formula; space group; system; method; remark; result
hexagonal In2BiSb3; #187; -; r2SCAN+rVV10; -; average volume per atom 28.3 A^3/atom
delta-Al3Ni2; -; molybdenum substituting for nickel, substitution level 1/12; AM05; -; density of states within about 0.4 eV of the Fermi energy 0.391 states/eV per atom
Ag2CuAl; P4mm; -; AM05; -; density of states within about 0.4 eV of the Fermi energy 0.251 states/eV per atom
Y6CoSn2; P31m; neutral Sn vacancy, 27-atom cell; HISS; -; density of states within about 0.4 eV of the Fermi energy 0.872 states/eV per atom
orthorhombic ordered Ba0.5Sr0.5LaNiO4; #38; -; r²SCAN; -; "density ρ 6.689 g/cm³; average nearest-neighbor distance ⟨dNN⟩ 2.104 angstrom; a 5.479 angstrom; b-axis length 5.467 angstrom; lattice constant c 12.40 angstrom; average distance from Sr to its 9 nearest neighbors 2.646 angstrom"
orthorhombic BaCa2Pb; #63; -; r²SCAN; -; theoretical band gap Eg 0.00 eV
tetragonal Mg2CuAlSe4; #121; zinc substituting for magnesium, substitution level 1/8; evGW@r2SCAN; -; "theoretical largest Eg near the Fermi energy 2.618 eV; theoretical energy gap between occupied and unoccupied states 2.618 eV"
monoclinic ordered HfS1.5Se0.5; #11; neutral sulfur monovacancy (site 2 of 3), 24-atom simulation cell; DD-r2SCANH; doubtful: a hybrid seldom loses a moment, so this one has probably kept a false state from its start; "theoretical largest Eg near the Fermi energy 1.232 eV; total magnetization of the cell 0.000 Bohr magnetons; largest on-site spin moment 0.001 Bohr magnetons"